Simulation summary

compound & symmetry & case & theory & remark & result \\
\hline
splitting of surface-bound SiH3Cl into adsorbed SiH2Cl and one hydrogen adatom on the silicon-terminated (111) face of NiSi2 precovered with 15.6 nickel atoms per square nanometer & - & 1.15 nm² cell & RPBE//rev-vdW-DF2 & it binds differently on the clean surface & TS energy shift, covered minus clean surface, gas-referenced -1.51 eV \\
wurtzite aluminium nitride & P6_3mc & aluminum-site beryllium, charge 0, spin 1/2, about C3v symmetry, nucleus: Al with 4 N at 1.89 to 1.91 Å, 4.97 Å from the atom with the most spin, mean of 3 alike & r2SCAN on HSE06 geometries & the isotropic part lacks core polarization & ²⁷Al isotropic hyperfine coupling constant 2.10 MHz; ²⁷Al dipolar hyperfine coupling b (A∥ = a_iso + 2b) 0.85 MHz \\